{"formula": "ordered Ge0.25Si0.75", "sg": "R3m, No. 160", "case": "(0001) in-plane biaxial strain of +1.5%", "xc": "PBE", "lowest zone-center optical phonon frequency (negative if imaginary) [cm^-1]": 94.33}